Calculated properties

Ba2CdS3 (#62) / r2SCAN+rVV10 / net magnetization 0.0 Bohr magnetons per atom
Ca6N3I2F (P-3m1) / r²SCAN / net magnetization 0.0 Bohr magnetons per atom